Computed values

H₁₄N₆Na₂Ni (space group I4/m, tetragonal) was studied in r²SCAN+rVV10, where its average QTAIM charge of Na equals 0.87 e, its average QTAIM charge of Ni equals 0.76 e, its average QTAIM charge of N equals -1.21 e and its average QTAIM charge of H equals 0.34 e.

Within r²SCAN+rVV10, Mo₄Se₁₀Ta (space group P1, triclinic) is found to have an average QTAIM charge of Ta of 1.65 e, an average QTAIM charge of Mo of 1.06 e and an average QTAIM charge of Se of -0.59 e.

AsSY (space group I4/mmm, tetragonal) was studied in DFT-r2SCAN, where its average QTAIM charge of Y equals 1.94 e, its average QTAIM charge of As equals -0.57 e and its average QTAIM charge of S equals -1.37 e.

GaIr₂Sn₃Sr₂ (space group Cm, monoclinic) was studied in DFT-r2SCAN, where its average QTAIM charge of Sr equals 1.37 e, its average QTAIM charge of Ir equals -1.53 e, its average QTAIM charge of Ga equals 0.15 e and its average QTAIM charge of Sn equals 0.05 e.

CsPCl6 (space group R-3m) was studied in r²SCAN+rVV10, where its average QTAIM charge of Cs equals 0.90 e, its average QTAIM charge of P equals 2.14 e and its average QTAIM charge of Cl equals -0.51 e.

Within DFT-r2SCAN, BiCsO₈S₂ (space group R3̄, rhombohedral) is found to have an average QTAIM charge of Cs of 0.93 e, an average QTAIM charge of Bi of 2.21 e, an average QTAIM charge of S of 4.06 e and an average QTAIM charge of O of -1.41 e.

Ca₂O₄Ti (space group Fddd, orthorhombic) was studied in DFT-r2SCAN, where its average QTAIM charge of Ca equals 1.60 e, its average QTAIM charge of Ti equals 2.18 e and its average QTAIM charge of O equals -1.35 e.

cubic perovskite CaCsF₃ (space group Pm3̄m, cubic) was studied in DFT-r2SCAN, where its average QTAIM charge of Cs equals 0.90 e, its average QTAIM charge of Ca equals 1.67 e and its average QTAIM charge of F equals -0.86 e.

baddeleyite-type NbON (space group P21/c) was studied in DFT-r2SCAN, where its average QTAIM charge of Nb equals 2.67 e, its average QTAIM charge of O equals -1.20 e and its average QTAIM charge of N equals -1.47 e.

As₂CeO₆Tl₂ (space group C2/m, monoclinic) was studied in r²SCAN+rVV10, where its average QTAIM charge of Tl equals 0.73 e, its average QTAIM charge of Ce equals 2.45 e, its average QTAIM charge of As equals 1.72 e and its average QTAIM charge of O equals -1.22 e.

MoTa₄ (space group I4/m, tetragonal) was studied in DFT-r2SCAN, where its average QTAIM charge of Ta equals 0.16 e and its average QTAIM charge of Mo equals -0.65 e.

N₂ScTi₂ (space group Immm, orthorhombic) was studied in DFT-r2SCAN, where its average QTAIM charge of Sc equals 1.55 e, its average QTAIM charge of Ti equals 1.20 e and its average QTAIM charge of N equals -1.97 e.

CuGaMg₃PdY₃ (space group P6̄, hexagonal) was studied in DFT-r2SCAN, where its average QTAIM charge of Y equals 1.54 e, its average QTAIM charge of Mg equals 1.28 e, its average QTAIM charge of Pd equals -2.85 e, its average QTAIM charge of Cu equals -3.11 e and its average QTAIM charge of Ga equals -2.51 e.

Within DFT-r2SCAN, Al₄Co₅Mg (space group P4/mmm, tetragonal) is found to have an average QTAIM charge of Mg of 1.56 e, an average QTAIM charge of Co of -1.91 e and an average QTAIM charge of Al of 2.00 e.

Within r²SCAN+rVV10, Cl₂OSi (space group P1̄, triclinic) is found to have an average QTAIM charge of Si of 3.22 e, an average QTAIM charge of O of -1.68 e and an average QTAIM charge of Cl of -0.77 e.

Within r²SCAN+rVV10, C16H16 (space group P21/c) is found to have an average QTAIM charge of C of -0.02 e and an average QTAIM charge of H of 0.02 e.